Calculated properties

We ran PBE on the (001) surface of IrCoSi2 (P21) (13.9 Å film) and found that its surface energy is 1.50 J/m².
When Ge$_{2}$Si$_{2}$TaTi (100) (C2) (8.6 Å thick layer) is calculated with PBEsol, the density of states within about 0.2 eV of the Fermi energy is 0.560 states/eV per atom.
When Al$_{3}$In$_{3}$O$_{12}$W (R3) is calculated with PBEsol, the theoretical band-gap energy is 2.56 eV.
When the Zn$_{\mathrm{Al}}$ defect in ordered Ga$_{0.5}$Al$_{0.5}$P (R3m) (1 out of 7) is calculated with PBE, the substitution energy is 1.54 eV.